trigonal Al3Se2S (space group P3m1), in the Ga3Se2S lattice; r²SCAN+D3(BJ); B0: 38 GPa
tetragonal TaW7 (space group P4/mmm), +2% (100) biaxial strain; N12; DOS near EF (about ±0.2 eV): 0.390 states/eV per atom; total energy per atom referenced to zero strain: 17.73 meV atom⁻¹; mean in-plane stress (negative in compression): 8.829 GPa
monoclinic IrPt2PdSi4 (space group Pm), +1% (010) biaxial strain; r²SCAN; unit-cell parameter a: 5.563 angstrom; b-axis lattice constant: 3.521 angstrom; c lattice constant: 6.086 angstrom; density: 11.16 g/cc; average nearest-neighbor distance ⟨dNN⟩: 2.421 angstrom; shortest Pt nearest-neighbour distance: 2.423 angstrom
orthorhombic ordered RbO2I0.25Cl0.75 (space group Imm2); r²SCAN; hole effective mass (harmonic mean over directions): 1.757 m_e
cubic Ag15P4S16Cl3 (space group I-43d), +1.5% (110) biaxial strain; HSE06; theoretical Eg^dir: 2.517 eV; total energy per atom referenced to zero strain: 1.757 meV atom⁻¹; mean in-plane stress (negative in compression): 0.836 GPa
MnGaAl3 (space group Imma), -0.75% biaxial strain in the (001) plane; PBEsol+DMFT; max. long-lived d moment (PM state): 0.543 μ_B; largest instantaneous d-electron local moment: 1.962 μ_B; mass enhancement m*/m: 1.482
orthorhombic C4H12Si (space group Pnma); LDA; theoretical bandgap energy: 5.44 eV
tetragonal CaRuC (space group P4/nmm); PET-OMat-S (machine-learned potential); B0: 55 GPa
rhombohedral SrMg2Au2Pb2 (space group R-3m); rSCAN (remark: doubtful: it includes the strain energy of another functional's geometry); formation enthalpy: -0.46 eV/atom
HfZr6In (space group Amm2); r²SCAN+SOC; theoretical bandgap energy: 0.00 eV
monoclinic Co5Pd2Ni5 (space group C2/m); r²SCAN; DOS near EF (about ±0.4 eV): 0.872 states/eV per atom; spin polarisation near the Fermi level: -69.20 %; largest on-site spin moment: 2.029 μ_B
monoclinic C7H4Br2Se (space group P21/m); HSE06+D3(BJ); theoretical Eg^dir: 1.849 eV